First-principles data

* MnFeCo6 (space group P4/mmm): PBEsol (remark: doubtful) density of states within about 0.2 eV of the Fermi level 1.484 states/eV per atom, spin polarisation near the Fermi level -16.38 %, largest spin moment on one atom 2.557 μB